Calculated properties

compound  space group  method  average distance from the Rb site to its 9 nearest neighbors [Å]
CuAuRb2Se2  C2/m  r2SCAN meta-GGA  3.635